Simulation summary

La₂CuSiN₄ in P-1
functional: DFT (r2SCAN)
magnetization M: 0.0 μ_B/atom

Cs₂BaSnTe₄ in I-42m
functional: r2SCAN+rVV10
magnetization M: 0.0 μ_B/atom

Cu₂HfO₄ in P2/c
functional: DFT (r2SCAN)
magnetization M: 0.0 μ_B/atom

AgAl₃O₅ in P-1
functional: DFT (r2SCAN)
magnetization M: 0.0 μ_B/atom

CaBi₂TeSe₃ in P3m1
functional: DFT (r2SCAN)
magnetization M: 0.0 μ_B/atom

ScSnO₂ in R-3m
functional: DFT (r2SCAN)
magnetization M: 0.0 μ_B/atom

ZrRuO₄ in I4₁/amd
functional: DFT (r2SCAN)
magnetization M: 0.0 μ_B/atom

Cs₂MnCl₇ in I4/mmm
functional: hybrid DFT (HSE06)
remark: the magnetic order is undecided
magnetization M: 0.0 μ_B/atom

Ru₂InSb₅ in P2₁
functional: r2SCAN+rVV10
magnetization M: 0.0 μ_B/atom

ZrPt4Al in I4/mmm
functional: DFT (r2SCAN)
magnetization M: 0.0 μ_B/atom

SrMg4O5 in Pmmn
functional: DFT (r2SCAN)
magnetization M: 0.0 μ_B/atom

Cu₂RuWO₆ in R-3
functional: DFT (r2SCAN)
magnetization M: 0.2 μ_B/atom

AuGaHfO3 in P21/c
functional: r2SCAN+rVV10
magnetization M: 0.0 μ_B/atom

HfVZn2 in R3m
functional: DFT (r2SCAN)
magnetization M: 0.0 μ_B/atom

BiRhRuO₆ in Cc
functional: DFT (r2SCAN)
magnetization M: 0.0 μ_B/atom

SrIn₂SnN₄ in P3₁21
functional: DFT (r2SCAN)
magnetization M: 0.0 μ_B/atom

Li₅Fe₄Co₂As₆ in Pmm2
functional: DFT (r2SCAN)
magnetization M: 0.0 μ_B/atom

NiSi₂ in Cmcm
functional: DFT (r2SCAN)
magnetization M: 0.0 μ_B/atom

HfW₄O₁₂ in I4/mmm
functional: r2SCAN+U
magnetization M: 0.0 μ_B/atom

Zn₂In₂S₅ in P3m1
functional: r2SCAN+rVV10
magnetization M: 0.0 μ_B/atom

NiCuAuSe in Cmcm
functional: r2SCAN+rVV10
magnetization M: 0.2 μ_B/atom

Nb₃N₄ in P-31m
functional: DFT (r2SCAN)
magnetization M: 0.0 μ_B/atom

Sr₂InAlO₅ in P2₁/m
functional: DFT (r2SCAN)
magnetization M: 0.0 μ_B/atom

AgCuPtS2 in P21/m
functional: r2SCAN+rVV10
magnetization M: 0.0 μ_B/atom

MnCuAl₂ in P4/mmm
functional: DFT (r2SCAN)
remark: the magnetic order is undecided
magnetization M: 0.7 μ_B/atom

Ge₃N₄ in P2₁/c
functional: DFT (r2SCAN)
magnetization M: 0.0 μ_B/atom

TiTcO₄ in P2₁/c
functional: DFT (r2SCAN)
magnetization M: 0.0 μ_B/atom

CuO in I4₁/acd
functional: r2SCAN+U
magnetization M: 0.0 μ_B/atom

Y₂NiSnSe₆ in C2/m
functional: r2SCAN+rVV10
magnetization M: 0.0 μ_B/atom

AlSn₂Bi in P-3
functional: r2SCAN+rVV10
magnetization M: 0.0 μ_B/atom

LaScC2 in P2/m
functional: r2SCAN+rVV10
magnetization M: 0.0 μ_B/atom

Ta₅Ni₆Sn₆ in Cm
functional: DFT (r2SCAN)
magnetization M: 0.0 μ_B/atom